Computed values

Formula	System	Method	Remark	Initial-state Ga 1s core-level shift (CLS) from the mean Ga binding energy in the defect-free film [eV]	Ga 1s BE shift (initial state only, same atom, defective minus pristine) [eV]
amorphous InGaZnO$_4$ cooled from the melt at 3 K/ps	Ga atom (bonded to 5 O; 3.54 Å from the defect) at an O vacancy holding one H (charge -1; as H on metal; the missing O was bonded to 1 Ga and 3 Zn; nearest metals Zn at 2.0 Å, Ga at 2.0 Å, In at 2.1 Å, Zn at 2.8 Å and Ga at 2.9 Å)	r²SCAN	not checked against measurements; a learned potential made the glass; metals trap two of the electrons, and in HSE06 such forms are almost never as stable as charge +1; without the cell's charged background, about 0.2 eV higher per unit of positive charge; with the core hole its sign may differ	-0.02	-0.03